At the PET-MAD-S 1.6 (machine-learned potential) level, HgCl₂ (mercury(II) chloride) in P3̄m1 (remark: doubtful: it includes the strain energy of another functional's geometry) shows a formation energy of -0.75 eV per atom. In experiments on HgCl2 (HgCl2 type, Pnma), the formation enthalpy is -55 kcal/mol, or -0.795 eV/atom (298 K). At the PBEsol level, NiPt₂Si₃Zr₃ in Imm2 shows a hole mass (harmonic mean over directions) of 1.151 m_e. According to MACE-MPA-0 (machine-learned potential), CCoLa₂Li in P4/mmm has a lowest optical phonon at the zone centre (negative if imaginary) of 25.79 cm⁻¹. At the r²SCAN level, Ba₂BiCdP in Cmc2₁ (remark: doubtful: this method may have relaxed the cell to another structure than the given one) shows a hole mass (harmonic mean over directions) of 0.187 m_e and a median energy of the optical transitions of 3.153 eV. According to HISS, Y5ScFe2O2 in Amm2 (on the lattice of Y5ScGa2O2) has a magnetic moment of 0.41 μB per atom. According to r²SCAN, Mg₇NiO₈ in P4/mmm has a largest spin moment on one atom of 1.682 μB. At the PBEsol level, Zr4Ga3Al in Pmm2 shows a computed band gap of 0.00 eV. At the G0W0+BSE level, MgGe2O5 in P-1 shows a refractive index at 589 nm with excitons of 1.835. According to PET-OMat-S+D3(BJ) (machine-learned potential), C₂H₁₀N₂OSe₃W in P2₁/c (remark: doubtful: it relaxed to a cell whose proportions differ from the given one's by over 8%; without LO-TO splitting) has a highest zone-center phonon of 3096 cm⁻¹. At the PBEsol level, Zn3STe2 in P3m1 (+1% uniaxial strain along [1-100]) shows an energy relative to the unstrained cell of 0.450 meV/atom and a uniaxial stress, positive in tension of 0.670 GPa. At the HSE12s level, Fe₅GeNi₆ in C2/m shows a computed band gap of 0.00 eV. According to PBEsol, Pb3Nb2SnO9 in P-3m1 has a volume of 13.4 Å³ per atom.